DFT results

## HfCu₂Sr₂S₅(31-1) slab (C2/m, No. 12), top layer Cu, then SrS
r²SCAN results
directionally averaged tensile surface stress: 0.7 N/m

## ordered W₀.₇₅Mo₀.₂₅(100) slab (Fm-3m, No. 225), top layer a half layer of WMo, then 2 W
r²SCAN results
directionally averaged tensile surface stress: 3.6 N/m

## Y2Pd5Si2 (P4/mmm), (001) surface, ending in half a plane of Y over Si
r²SCAN results
directionally averaged tensile surface stress: 1.3 N/m

## TaLiO₃(011) slab (Pnma, No. 62), top layer a half layer of O, then a half layer of Li, a half layer of O and TaO
r²SCAN results
directionally averaged tensile surface stress: -2.9 N/m

## TiAl2 (Cmmm), (131) surface, ending in TiAl2 over TiAl2
r²SCAN results
directionally averaged tensile surface stress: 2.1 N/m

## Fe₄ScSi₂(010) slab (Pnnm, No. 58), top layer a half layer of Sc, then Fe
r²SCAN results
directionally averaged tensile surface stress: 0.4 N/m

## hexagonal perovskite VBaS₃(11-20) slab, top layer S, then BaVS
r²SCAN results
directionally averaged tensile surface stress: 0.3 N/m

## AlTi₂N MAX phase(10-11) slab, top layer a half layer of N, then Al
r²SCAN results
directionally averaged tensile surface stress: 1.0 N/m

## GaLaOS₂(011) slab (Pbcm, No. 57), top layer GaS, then La
r²SCAN results
directionally averaged tensile surface stress: 0.0 N/m

## Sn₂Au₂Sr(100) slab (P4/nmm, No. 129), top layer Sn2Au2Sr, then Sn2Au2Sr
r²SCAN results
directionally averaged tensile surface stress: 1.5 N/m

## Fe3Co (Cmcm), (110) surface, ending in 2 Fe over FeCo
r²SCAN results
directionally averaged tensile surface stress: 2.0 N/m

## In₆Y₁₁Ge₄(001) slab (I4/mmm, No. 139), top layer a half layer of Ge, then 4 Y
r²SCAN results
directionally averaged tensile surface stress: 0.5 N/m

## K₂CdSbS₄H(001) slab (P-1, No. 2), top layer H, then S, K and Cd
r2SCAN+rVV10 results
directionally averaged tensile surface stress: 0.1 N/m

## CdHg₂MgS₄(102) slab (I-42m, No. 121), top layer CdHg2MgS4, then CdHg2MgS4
r2SCAN+rVV10 results
directionally averaged tensile surface stress: 0.2 N/m

## Y₂CaTe₂Se₂(111) slab (P2/m, No. 10), top layer Se, then CaY₂Te₂
r2SCAN+rVV10 results
directionally averaged tensile surface stress: 0.6 N/m

## SnSr₄Se₅(130) slab (I4, No. 79), top layer SnSr4Se5, then SnSr4Se5
r2SCAN+rVV10 results
directionally averaged tensile surface stress: 0.7 N/m